Task: estimate the rMS-RPBEl result for Hf6CN (space group P312).
Answer: density of states N(E) averaged over approximately E_F ± 0.4 eV 0.675 states/eV per atom and mixing energy relative to Hf3N and Hf3C in the P6322 structure -1.416 meV atom⁻¹

Q: What does SOGGA give for Bi2Ru (space group Pnnm)?
A: The density of states N(E) averaged over approximately E_F ± 0.4 eV is 0.408 states/eV per atom.